Calculated properties

DFT-r2SCAN run on RbMnAtO6 (P312) finished: absolute value of the nuclear quadrupole coupling constant of manganese = 7.51 MHz, highest ν_NQR(Mn) = 2.25 MHz, Vzz(At) = 8.57 ×10²¹ V/m², asymmetry parameter of the electric field gradient at At = 0.08, Vzz(O) = 12.4 ×10²¹ V/m², asymmetry parameter of the electric field gradient at O = 0.70
DFT-r2SCAN run on orthorhombic VCoRuIr (Pmmm) finished: absolute value of the nuclear quadrupole coupling constant of cobalt = 23.7 MHz, highest ν_NQR(Co) = 4.57 MHz, Vzz(Ru) = 4.57 ×10²¹ V/m², asymmetry parameter of the electric field gradient at Ru = 0.50, absolute value of the nuclear quadrupole coupling constant of ruthenium = 50.8 MHz, highest ν_NQR(Ru) = 14.6 MHz
DFT-r2SCAN run on monoclinic Ba3Ga2Ge2 (C2/m) finished: absolute value of the nuclear quadrupole coupling constant of germanium = 50.5 MHz, highest ν_NQR(Ge) = 7.83 MHz
DFT-r2SCAN run on tetragonal V2NiRh (P4/mmm) finished: absolute value of the nuclear quadrupole coupling constant of nickel = 0.181 MHz, highest ν_NQR(Ni) = 0.091 MHz, Vzz(Rh) = 1.97 ×10²¹ V/m², asymmetry parameter of the electric field gradient at Rh = 0.00
DFT-r2SCAN run on tetragonal Hf4CoGa (P4/mcc) finished: absolute value of the nuclear quadrupole coupling constant of cobalt = 21.1 MHz, highest ν_NQR(Co) = 4.53 MHz, Vzz(Ga) = 6.63 ×10²¹ V/m², asymmetry parameter of the electric field gradient at Ga = 0.00, absolute value of the nuclear quadrupole coupling constant of gallium = 27.4 MHz, highest ν_NQR(Ga) = 13.7 MHz
r2SCAN+U run on monoclinic NaUVO5 (C2/c) finished: absolute value of the nuclear quadrupole coupling constant of vanadium = 6.38 MHz, highest ν_NQR(V) = 1.37 MHz
DFT-r2SCAN run on NbCrFe (Imma) finished: absolute value of the nuclear quadrupole coupling constant of chromium = 8.49 MHz, highest ν_NQR(Cr) = 4.27 MHz, Vzz(Fe) = -2.97 ×10²¹ V/m², asymmetry parameter of the electric field gradient at Fe = 0.52
DFT-r2SCAN run on tetragonal ordered In0.2Ga0.4Al0.4 (P4/mbm) finished: absolute value of the nuclear quadrupole coupling constant of gallium = 20.7 MHz, highest ν_NQR(Ga) = 10.4 MHz, Vzz(Al) = 0.57 ×10²¹ V/m², asymmetry parameter of the electric field gradient at Al = 0.20, absolute value of the nuclear quadrupole coupling constant of aluminum = 2.03 MHz, highest ν_NQR(Al) = 0.605 MHz
DFT-r2SCAN run on orthorhombic CaLaZn4 (Imm2) finished: absolute value of the nuclear quadrupole coupling constant of lanthanum = 37.4 MHz, highest ν_NQR(La) = 7.68 MHz
r2SCAN+rVV10 run on orthorhombic BaZnSe2 (Pnma) finished: absolute value of the nuclear quadrupole coupling constant of zinc = 16.2 MHz, highest ν_NQR(Zn) = 4.86 MHz
DFT-r2SCAN run on Ni4PdAlP (P4/mmm) finished: absolute value of the nuclear quadrupole coupling constant of aluminum = 0.555 MHz, highest ν_NQR(Al) = 0.166 MHz, Vzz(P) = 1.33 ×10²¹ V/m², asymmetry parameter of the electric field gradient at P = 0.00
DFT-r2SCAN run on monoclinic ScZrMnSi2 (C2/m) finished: absolute value of the nuclear quadrupole coupling constant of zirconium = 17.5 MHz, highest ν_NQR(Zr) = 5.14 MHz, Vzz(Mn) = -2.16 ×10²¹ V/m², asymmetry parameter of the electric field gradient at Mn = 0.27, absolute value of the nuclear quadrupole coupling constant of manganese = 17.2 MHz, highest ν_NQR(Mn) = 5.10 MHz
DFT-r2SCAN run on double perovskite Sr2CuWO6 finished: absolute value of the nuclear quadrupole coupling constant of copper = 90.8 MHz, highest ν_NQR(Cu) = 45.4 MHz, Vzz(W) = -6.50 ×10²¹ V/m², asymmetry parameter of the electric field gradient at W = 0.17
DFT-r2SCAN run on hexagonal ZrS (P63/mmc) finished: absolute value of the nuclear quadrupole coupling constant of sulfur = 5.30 MHz, highest ν_NQR(S) = 2.65 MHz
r2SCAN+rVV10 run on monoclinic Ba2Sn3Bi2 (C2/m) finished: absolute value of the nuclear quadrupole coupling constant of bismuth = 617 MHz, highest ν_NQR(Bi) = 94.9 MHz
r2SCAN+rVV10 run on hexagonal BI3 (P63/m) finished: absolute value of the nuclear quadrupole coupling constant of iodine = 1155 MHz, highest ν_NQR(I) = 333 MHz
DFT-r2SCAN run on tetragonal Hf3MnCo2 (P4/mmm) finished: absolute value of the nuclear quadrupole coupling constant of cobalt = 13.3 MHz, highest ν_NQR(Co) = 2.85 MHz
DFT-r2SCAN run on Ru2TaSi (I4/mmm) finished: absolute value of the nuclear quadrupole coupling constant of tantalum = 111 MHz, highest ν_NQR(Ta) = 23.8 MHz, Vzz(Si) = 0.38 ×10²¹ V/m², asymmetry parameter of the electric field gradient at Si = 0.00
DFT-r2SCAN run on monoclinic Ba2Zn2Al3 (C2/m) finished: absolute value of the nuclear quadrupole coupling constant of zinc = 16.8 MHz, highest ν_NQR(Zn) = 4.58 MHz
r2SCAN+rVV10 run on orthorhombic KBa2NpS5 (Immm) finished: absolute value of the nuclear quadrupole coupling constant of barium = 41.1 MHz, highest ν_NQR(Ba) = 20.7 MHz
DFT-r2SCAN run on Ca2PdAu (P4/mmm) finished: absolute value of the nuclear quadrupole coupling constant of palladium = 10.8 MHz, highest ν_NQR(Pd) = 3.25 MHz
DFT-r2SCAN run on triclinic K2ZnSb(SH)S3 (P-1) finished: absolute value of the nuclear quadrupole coupling constant of antimony = 371 MHz, highest ν_NQR(Sb) = 111 MHz, Vzz(H) = 2.25 ×10²¹ V/m², asymmetry parameter of the electric field gradient at H = 0.04, absolute value of the nuclear quadrupole coupling constant of hydrogen = 0.155 MHz, highest ν_NQR(H) = 0.118 MHz
DFT-r2SCAN run on tetragonal HfTiCu2Ge4 (P4mm) finished: absolute value of the nuclear quadrupole coupling constant of titanium = 6.93 MHz, highest ν_NQR(Ti) = 1.48 MHz, Vzz(Cu) = 1.13 ×10²¹ V/m², asymmetry parameter of the electric field gradient at Cu = 0.67, absolute value of the nuclear quadrupole coupling constant of copper = 5.99 MHz, highest ν_NQR(Cu) = 3.21 MHz
DFT-r2SCAN run on SrCaIr2 (Amm2) finished: absolute value of the nuclear quadrupole coupling constant of calcium = 2.15 MHz, highest ν_NQR(Ca) = 0.453 MHz
r2SCAN+rVV10 run on Rb8I3BrCl4 (R-3m) finished: absolute value of the nuclear quadrupole coupling constant of bromine = 19.7 MHz, highest ν_NQR(Br) = 9.86 MHz
r2SCAN+rVV10 run on trigonal YbMg2Bi2 (P-3m1) finished: absolute value of the nuclear quadrupole coupling constant of bismuth = 51.0 MHz, highest ν_NQR(Bi) = 8.50 MHz
DFT-r2SCAN run on tetragonal CaV2Ru3 (P4/mmm) finished: absolute value of the nuclear quadrupole coupling constant of vanadium = 0.640 MHz, highest ν_NQR(V) = 0.137 MHz
DFT-r2SCAN run on MnPdSi (Pnma) finished: absolute value of the nuclear quadrupole coupling constant of palladium = 22.5 MHz, highest ν_NQR(Pd) = 6.54 MHz, Vzz(Si) = 0.97 ×10²¹ V/m², asymmetry parameter of the electric field gradient at Si = 0.07
r2SCAN+rVV10 run on trigonal CsAgTcCl6 (P-31c) finished: absolute value of the nuclear quadrupole coupling constant of chlorine = 28.4 MHz, highest ν_NQR(Cl) = 14.4 MHz
DFT-r2SCAN run on tetragonal ZrRu2Si2 (I4/mmm) finished: absolute value of the nuclear quadrupole coupling constant of ruthenium = 62.9 MHz, highest ν_NQR(Ru) = 18.9 MHz, Vzz(Si) = 0.78 ×10²¹ V/m², asymmetry parameter of the electric field gradient at Si = 0.00
DFT-r2SCAN run on monoclinic TiGe2O6 (C2/c) finished: absolute value of the nuclear quadrupole coupling constant of germanium = 14.3 MHz, highest ν_NQR(Ge) = 2.33 MHz
DFT-r2SCAN run on BaIrZn2Sn (P4/mmm) finished: absolute value of the nuclear quadrupole coupling constant of zinc = 44.2 MHz, highest ν_NQR(Zn) = 13.2 MHz, Vzz(Sn) = -34.8 ×10²¹ V/m², asymmetry parameter of the electric field gradient at Sn = 0.00